Calculated properties

At the WC level, tetragonal Au2LaSi2 (I4/mmm) shows a density of states within about 0.2 eV of the Fermi level of 0.275 states/eV per atom. According to MS0, orthorhombic AsIn4N3 (Pmm2) has a density of states within about 0.2 eV of the Fermi level of 0.093 states/eV per atom. At the r2SCAN level, CdGeBi2 (I-42d) shows a density of states within about 0.2 eV of the Fermi level of 0.078 states/eV per atom. According to r²SCAN+SOC, orthorhombic Cu2GeHgS2Te2 (Fmm2) ((010) in-plane biaxial strain of -1.6%) has a density of states within about 0.2 eV of the Fermi level of 0.041 states/eV per atom, an energy relative to the unstrained cell of 4.304 meV/atom and a mean in-plane stress, positive in tension of -1.824 GPa. According to HSE06, rhombohedral CGe5Sn2 (R3m) has a density of states within about 0.2 eV of the Fermi level of 0.197 states/eV per atom. At the HSE06 level, tetragonal AsBaFe2P (I4mm) shows a density of states within about 0.2 eV of the Fermi level of 0.293 states/eV per atom, a shear modulus (Hill average) of 57.59 GPa, a Young's modulus (Hill average) of 142.6 GPa, an elastic constant C11 of 212.2 GPa, an elastic constant C12 of 32.57 GPa and an elastic constant C13 of 64.46 GPa. At the PBEsol level, orthorhombic AgCoInPd (Pmmm) (strained +1.5% in shear between [001] and [010]) (remark: doubtful: it relaxed to a cell whose proportions differ from the given one's by over 8%) shows a density of states within about 0.2 eV of the Fermi level of 0.944 states/eV per atom, a mean Fermi velocity of 1.975 10⁵ m/s, a spin polarisation near the Fermi level of -74.21 %, a largest spin moment on one atom of 1.207 μB, an energy relative to the unstrained cell of 0.596 meV/atom and a shear stress of 0.828 GPa. According to rVV10, Na2RuCl6 (R-3) (on the lattice of Na2RuBr6) has a density of states within about 0.2 eV of the Fermi level of 0.734 states/eV per atom, a spin polarisation near the Fermi level of -100 % and a largest spin moment on one atom of 1.391 μB.